Simulation summary

4H-silicon carbide, B_C-Si_C, ground-state configuration in each charge state by r2SCAN (remark: not checked against measurements) -> transition level above valence band (0/-1) 1.16 eV, pressure coefficient of the transition level's height above the valence band (0/-1) 9 meV/GPa, pressure coefficient of the transition level's depth below the conduction band (0/-1) -7 meV/GPa
zinc-blende BP [F-43m], Rh on B's site by HSE06 (remark: less sure for a partly filled d or f shell; a charge may not be stable; not converged with the cell's size) -> transition level above valence band (+2/+1) 0.23 eV, transition level below conduction band (+2/+1) 1.73 eV